DFT results

At the SevenNet-0 (machine-learned potential) level, KAgTe in P63/mmc (remark: without LO-TO splitting) shows a highest-frequency Γ mode without LO–TO splitting of 126 cm^-1.
At the PBEsol level, tetragonal AuInPd2 intermetallic in P4mm, no. 99 (remark: without LO-TO splitting) shows a highest-frequency Γ mode without LO–TO splitting of 174 cm^-1.
At the MACE-MPA-0+D3(BJ) (machine-learned potential) level, tetragonal Zn4KP2As in P4/mmm, no. 123 (keeping the RbZn4P2As lattice) (remark: without LO-TO splitting) shows a highest-frequency Γ mode without LO–TO splitting of 299 cm^-1.
According to MACE-MPA-0 (machine-learned potential), cubic TiAu3 intermetallic in Pm-3m, no. 221 (remark: without LO-TO splitting) has a highest-frequency Γ mode without LO–TO splitting of 117 cm^-1.
According to HSE06, La3CuGe3 in Imm2 (remark: without LO-TO splitting) has a highest-frequency Γ mode without LO–TO splitting of 236 cm^-1.
At the r²SCAN level, monoclinic potassium copper hydride (KCuH2) in C2/m, no. 12 (uniaxial strain ε = +3% along [001]) (remark: without LO-TO splitting) shows a highest-frequency Γ mode without LO–TO splitting of 1381 cm^-1.
According to PBEsol, TiZnGa in P-6m2 (remark: without LO-TO splitting) has a highest-frequency Γ mode without LO–TO splitting of 265 cm^-1.
According to HSE06, MoRu3Al2 in Cmmm (remark: without LO-TO splitting) has a highest-frequency Γ mode without LO–TO splitting of 348 cm^-1.